DFT results

The band of the rock of CH3 bonded to N (the highest in wavenumber of 3 such; one mode per cell) at the reacting site after the step SiMe3(NMe2) → SiMe3* + NMe2* on Ru(0001), with a quarter layer of O in hcp hollows (2×2) (1.0 nm² cell) was studied in DFT (PBEsol) (remark: such values missed their lab check in r2SCAN+rVV10; the product may have lower forms), where its harmonic wavenumber equals 1160 1/cm.
Within rev-vdW-DF2, the band of the in-plane vibration of H bonded to three Mo (mixed with the up-and-down vibration of H bonded to three Mo; the higher in wavenumber of 2 such; one mode per cell) at the reacting site after the step N2H4 → NHNH2* + H* (N2H4 dissociates at a bond to H) on uncovered (110) face of molybdenum (slab model with a cell area of 1.1 nm²) (remark: such values missed their lab check in r2SCAN+rVV10; the product may have lower forms) is found to have a harmonic wavenumber of 812 1/cm.
The band of the Hf-O stretch of O bonded to Hf and Si (mixed with the Hf-O stretch of OH bonded to Hf; one mode per cell) at the reacting site after the step Hf-O-H* + SiH(NMe2)3 → Hf-O-SiH(NMe2)2* + HNMe2 (earlier: HfCl4 binds at O-H and loses Cl as HCl, then H2O replaces the grafted group's Cl with OH, releasing HCl (three times)) on α-cristobalite SiO2(101) surface with 4.9 single silanol groups per nm² (slab model with a cell area of 1.6 nm²) was studied in DFT (PBEsol) (remark: such values missed their lab check in r2SCAN+rVV10; the product may have lower forms; less sure, as it couples to atoms that were held), where its harmonic wavenumber equals 545 1/cm.
The band of the C-C stretch of CH3 bonded to C (one mode per cell) at the reacting site before the step O-H* + O-ZnEt* → (O)2Zn* + C2H6 (earlier: ZnEt2 binds at O-H and loses Et as C2H6) on amorphous InGaZnO4 surface with 6.9 OH groups per nm² (slab model with a cell area of 1.2 nm²) was studied in rev-vdW-DF2 (remark: such values missed their lab check in r2SCAN+rVV10; one small patch, and a learned potential made the glass), where its harmonic wavenumber equals 997 1/cm.
Within rev-vdW-DF2, the band of the antisymmetric deformation of CH3 bonded to C (mixed with the scissor of CH2 bonded to C and Rh; the lower in wavenumber of 2 such; one mode per cell) at the reacting site after the step ZnEt2 → ZnEt* + Et* on bare Rh(111) (1.0 nm² cell) (remark: such values missed their lab check in r2SCAN+rVV10; the product may have lower forms) is found to have a harmonic wavenumber of 1375 1/cm.
The band of the O-H stretch of weakly hydrogen-bonded OH bonded to Al (one mode per cell) at the reacting site after the step O-H* + HfCl4 → O-HfCl3* + HCl on surface-hydroxylated α-Al2O3(1-102) with both non-bridging (4.1 nm⁻²) and bridging (4.1 nm⁻²) OH (slab model with a cell area of 1.2 nm²) was studied in r2SCAN+rVV10 (remark: such values missed their lab check in r2SCAN+rVV10; the product may have lower forms), where its harmonic wavenumber equals 3838 1/cm and its harmonic vibrational frequency upon H-to-D isotopic substitution equals 2793 1/cm.
The P–P complex (P_In–P_In) in cubic InP in #216 (charge -2, C1 symmetry, local vibrational mode: the 3rd highest of 10 found about its light atoms, mainly a stretch of P-P) was studied in PBEsol at r2SCAN's lattice (remark: further local modes may be missing), where its vibrational wavenumber in the harmonic approximation using a cell with 64 sites and a single k point equals 408 1/cm.
Within DFT (PBEsol), the band of the rock of CH3 bonded to Si (mixed with the antisymmetric Si-C stretch of CH3 bonded to Si; the 3rd highest in wavenumber of 3 such; 3 modes per cell) at the reacting site after the step SiMe3Cl → SiMe3* + Cl* on bare (-111) surface of monoclinic HfO2 (slab model with a cell area of 1.3 nm²) (remark: such values missed their lab check in r2SCAN+rVV10; the product may have lower forms) is found to have a harmonic vibrational frequency (intensity-weighted average) of 661 1/cm.
The band of the scissor of GeH2 bonded to two Ge (mixed with the scissor of GeH2 bonded to Ge; one mode per cell) at the reacting site after the step Ge2H6(g) → Ge2H5* + H* (at neighbouring atoms of two dimers in one row (bare Si and bare Ge)) on clean Si(001)-(2×1) surface (slab model with a cell area of 2.4 nm²) was studied in DFT (PBEsol) (remark: the product may have lower forms), where its harmonic wavenumber equals 806 1/cm.
The band of the symmetric Si-N stretch of N bonded to Hf and two Si (one mode per cell) at the reacting site after the step N-HfCl(NH2)2* + NH3 → N-Hf(NH2)3* + HCl (earlier: HfCl4 binds at N-H and loses Cl as HCl, then NH3 replaces the grafted group's Cl with NH2, releasing HCl (twice)) on β-Si3N4(0001) with NH2 and NH coverages of 6.0 and 6.0 nm⁻² (slab model with a cell area of 1.5 nm²) was studied in rev-vdW-DF2 (remark: such values missed their lab check in r2SCAN+rVV10; the product may have lower forms; less sure, as it couples to atoms that were held), where its harmonic wavenumber equals 808 1/cm.
Ge on Y's site next to N on O's site in cubic Y2O3 in Ia-3 (charge +3, C1 symmetry, local vibrational mode: the highest of 2, mainly a stretch of O-N) was studied in r2SCAN meta-GGA (remark: its lab check passed, but had no case like this), where its harmonic wavenumber equals 1078 1/cm, its ν̃_harm (¹⁴N → ¹⁵N at the defect's N) equals 1060 1/cm and its ¹⁸O-labelled mode wavenumber in the harmonic approximation (label replacing one ¹⁶O at 1.37 Å from the N of the defect) equals 1049 1/cm.
The La–H complex (La_Zr–H_i) in HfZrO4 in #7 (polar orthorhombic phase, Hf and Zr in alternate (001) planes, charge -2, C1 symmetry, local vibrational mode: the highest of 3) was studied in r2SCAN meta-GGA, where its harmonic wavenumber equals 1428 1/cm, its vibrational wavenumber in the harmonic approximation using a cell with 96 sites and a single k point equals 1412 1/cm and its harmonic frequency with the defect's H replaced by D equals 1023 1/cm.
The Sr–H complex (Sr_La–H_i) in hexagonal La2O3 in #164 (charge 0, C1 symmetry, local vibrational mode: the 2nd highest of 3, a bend or wag of H across its bond to O) was studied in r2SCAN meta-GGA, where its harmonic wavenumber equals 1128 1/cm and its harmonic frequency with the defect's H replaced by D equals 803 1/cm.
The Be–H complex (Be_Al–H_i) in w-AlN (charge 0, C3v symmetry, local vibrational mode: the only one, mainly a stretch of N-H) was studied in RPBE at r2SCAN's lattice, where its harmonic wavenumber equals 3458 1/cm.
Within DFT (PBEsol), the band of the torsion of CH3 bonded to N (4 modes per cell) at the reacting site after the step Hf(NEtMe)4 → Hf(NEtMe)3* + NEtMe* on Ge(100)-p(2×2) (clean, buckled dimers) (slab model with a cell area of 1.3 nm²) (remark: another conformer than in r2SCAN+rVV10; the product may have lower forms) is found to have a harmonic vibrational frequency (intensity-weighted average) of 307 1/cm.
The O–Si complex (O_As–Si_Ga) in ZB GaAs (charge +2, Cs symmetry, local vibrational mode: the 2nd highest of 4) was studied in RPBE at r2SCAN's lattice, where its vibrational wavenumber in the harmonic approximation using a cell with 64 sites and a single k point equals 394 1/cm.
Within rev-vdW-DF2, the band of the bend of CH bonded to two C and two Ta (mixed with the skeletal bend at CH bonded to two C and two Ta; the 9th highest in wavenumber of 9 such; one mode per cell) at the reacting site after the step RuCp2 → Ru(C5H5)* + C5H5* on uncovered (110) face of tantalum (slab model with a cell area of 1.2 nm²) (remark: such values missed their lab check in r2SCAN+rVV10; the product may have lower forms) is found to have a harmonic wavenumber of 701 1/cm.
The Be–Li complex (Be_Ga–Li_i) in β-Ga2O3 (charge 0, at a 4-fold site of Ga, Cs symmetry, local vibrational mode: the 2nd highest of 2, shared by the defect's Li and Be) was studied in r2SCAN meta-GGA (remark: its lab check passed, but had no case like this), where its harmonic wavenumber equals 901 1/cm and its harmonic mode frequency ω (defect Li as ⁶Li instead of ⁷Li) equals 927 1/cm.
Within r2SCAN meta-GGA, the C–Sc complex (C_Si–Sc_Si) in 4H-SiC (4H polytype, charge -1, C1 symmetry, local vibrational mode: the 3rd highest of 5, in a phonon gap) (remark: its lab check passed, but had no case like this) is found to have a harmonic wavenumber of 680 1/cm, a vibrational wavenumber in the harmonic approximation using a cell with 96 sites and a single k point of 678 1/cm and a harmonic LVM frequency (defect carbon as ¹³C instead of ¹²C) of 677 1/cm.
The Cl–O complex (Cl_Se–O_Se) in 2H-WSe2 (2H polytype, at the measured lattice, charge 0, Cs symmetry, local vibrational mode: the 2nd highest of 4) was studied in RPBE, where its vibrational wavenumber in the harmonic approximation using a cell with 72 sites and a single k point equals 485 1/cm.